With DFT-r2SCAN, we obtain for orthorhombic strontium metavanadate (SrV₂O₆) (Pnma, no. 62) an average atomic basin volume of strontium from Bader analysis of 16.1 Å³, an average atomic basin volume of vanadium from Bader analysis of 6.8 Å³ and an average atomic basin volume of oxygen from Bader analysis of 13.8 Å³. Calculations on monoclinic V₃SBr₆Cl (Cm, no. 8) with r2SCAN+U+rVV10 yield an average atomic basin volume of vanadium from Bader analysis of 10.1 Å³, an average atomic basin volume of sulfur from Bader analysis of 26.9 Å³, an average atomic basin volume of bromine from Bader analysis of 31.7 Å³ and an average atomic basin volume of chlorine from Bader analysis of 26.3 Å³. With DFT-r2SCAN, we obtain for Ca3AlTi2Si3O14F (P-1) an average atomic basin volume of calcium from Bader analysis of 11.8 Å³, an average atomic basin volume of aluminum from Bader analysis of 3.2 Å³, an average atomic basin volume of titanium from Bader analysis of 6.7 Å³, an average atomic basin volume of silicon from Bader analysis of 2.8 Å³, an average atomic basin volume of oxygen from Bader analysis of 14.2 Å³ and an average atomic basin volume of fluorine from Bader analysis of 11.4 Å³. Calculations on Cs4TlSbCl12 (I41/amd) with r2SCAN+rVV10 yield an average atomic basin volume of cesium from Bader analysis of 35.9 Å³, an average atomic basin volume of thallium from Bader analysis of 17.3 Å³, an average atomic basin volume of antimony from Bader analysis of 12.2 Å³ and an average atomic basin volume of chlorine from Bader analysis of 31.1 Å³. Calculations on orthorhombic intermetallic YThPd₂ (Amm2, no. 38) with DFT-r2SCAN yield an average atomic basin volume of yttrium from Bader analysis of 16.2 Å³, an average atomic basin volume of thorium from Bader analysis of 24.0 Å³ and an average atomic basin volume of palladium from Bader analysis of 26.8 Å³. Calculations on cubic intermetallic Ga₃Bi (Pm3̄m, no. 221) with DFT-r2SCAN yield an average atomic basin volume of gallium from Bader analysis of 20.7 Å³ and an average atomic basin volume of bismuth from Bader analysis of 28.1 Å³. With DFT-r2SCAN, we obtain for huntite-type neodymium gallium borate an average atomic basin volume of neodymium from Bader analysis of 16.0 Å³, an average atomic basin volume of gallium from Bader analysis of 6.9 Å³, an average atomic basin volume of boron from Bader analysis of 1.4 Å³ and an average atomic basin volume of oxygen from Bader analysis of 12.8 Å³. Calculations on triclinic cesium rubidium copper bromide (Cs₂RbCu₂Br₆) (P1̄, no. 2) with r2SCAN+U+rVV10 yield an average atomic basin volume of cesium from Bader analysis of 39.8 Å³, an average atomic basin volume of rubidium from Bader analysis of 29.5 Å³, an average atomic basin volume of copper from Bader analysis of 14.6 Å³ and an average atomic basin volume of bromine from Bader analysis of 41.0 Å³. With DFT-r2SCAN, we obtain for monoclinic tantalum nickel boride (TaNiB) (P2₁/m, no. 11) an average atomic basin volume of tantalum from Bader analysis of 12.0 Å³, an average atomic basin volume of nickel from Bader analysis of 10.7 Å³ and an average atomic basin volume of boron from Bader analysis of 9.9 Å³. With DFT-r2SCAN, we obtain for tetragonal intermetallic Ca₂YPt (P4mm, no. 99) an average atomic basin volume of calcium from Bader analysis of 21.3 Å³, an average atomic basin volume of yttrium from Bader analysis of 40.0 Å³ and an average atomic basin volume of platinum from Bader analysis of 39.2 Å³. With DFT-r2SCAN, we obtain for hexagonal Y₄ZnN₂S (P6̄m2, no. 187) an average atomic basin volume of yttrium from Bader analysis of 15.0 Å³, an average atomic basin volume of zinc from Bader analysis of 30.9 Å³, an average atomic basin volume of nitrogen from Bader analysis of 17.0 Å³ and an average atomic basin volume of sulfur from Bader analysis of 25.3 Å³. Calculations on monoclinic intermetallic LaRhPdSn₂ (P2₁/m, no. 11) with DFT-r2SCAN yield an average atomic basin volume of lanthanum from Bader analysis of 23.1 Å³, an average atomic basin volume of rhodium from Bader analysis of 23.3 Å³, an average atomic basin volume of palladium from Bader analysis of 21.6 Å³ and an average atomic basin volume of tin from Bader analysis of 21.9 Å³. Calculations on tetragonal lithium thallium selenide (LiTlSe₂) (I4̄2d, no. 122) with r2SCAN+rVV10 yield an average atomic basin volume of lithium from Bader analysis of 3.7 Å³, an average atomic basin volume of thallium from Bader analysis of 26.3 Å³ and an average atomic basin volume of selenium from Bader analysis of 38.5 Å³. Calculations on orthorhombic tungsten iron boride (WFeB₃) (Cmcm, no. 63) with DFT-r2SCAN yield an average atomic basin volume of tungsten from Bader analysis of 11.4 Å³, an average atomic basin volume of iron from Bader analysis of 9.1 Å³ and an average atomic basin volume of boron from Bader analysis of 7.3 Å³. Calculations on BaIn2Sn (P21/m) with DFT-r2SCAN yield an average atomic basin volume of barium from Bader analysis of 31.1 Å³, an average atomic basin volume of indium from Bader analysis of 33.1 Å³ and an average atomic basin volume of tin from Bader analysis of 35.1 Å³. Calculations on orthorhombic silver nickel scandium fluoride (Ag₂NiScF₇) (Imm2, no. 44) with r2SCAN+U yield an average atomic basin volume of silver from Bader analysis of 19.9 Å³, an average atomic basin volume of nickel from Bader analysis of 8.6 Å³, an average atomic basin volume of scandium from Bader analysis of 8.1 Å³ and an average atomic basin volume of fluorine from Bader analysis of 13.6 Å³.